[BEEF-vdW] MgCd₃SeTeS₂ [Amm2]: direction-averaged hole mass mh (harmonic mean) = 0.369 m_e, highest phonon frequency at q = 0 for the cell used in the calculation = 325.3 cm-1, ΔH_mix relative to MgCd₃SeTe₃ (Amm2) and MgCd₃SeS₃ (Amm2) = 27.31 meV/atom
[PBEsol] Sc₂CuAgSe₄ [Cm] (remark: doubtful): ε(0) = 21.1
[PBEsol] WPt₂Ni [Pmmm]: Hill-averaged Poisson ratio = 0.296, longitudinal sound velocity vl (polycrystalline) = 5.077 km/s, transverse wave speed cT in a polycrystalline solid = 2.732 km/s, ΘD (elastic) = 377.1 K
[BEEF-vdW] Lu₂Ru₃Pt [R-3m]: density of states N(E) averaged over approximately EF ± 0.2 eV = 0.791 states/eV per atom